Calculated properties

- Er (P63/mmc): HISS net magnetization 2.18 μB/atom; vs experiment: saturation moment per atom = 9.1 μB (0 K)
- Ca₂HfTaN₄ (P2/m, No. 10), P_N (next to 3 Ca, 2 Hf and 1 Ta), 1 of 16 replaced: r2SCAN+SOC electronic DOS in a window of about ±0.4 eV centered on the Fermi energy 0.206 states/eV per atom
- InGaSSe (C2/m), Pb substituting for Ga, 1 in 6: DFT (LDA) (remark: doubtful: the moment doesn't fit the electron count, so bands are partly filled on this k-mesh) calculated largest energy gap near the Fermi level 0.489 eV, calculated E_LUMO − E_HOMO 0.000 eV
- TaCo8 (I4/mmm): PET-OMat-S (machine-learned potential) lowest zone-center optical phonon frequency (negative if imaginary) 118.9 1/cm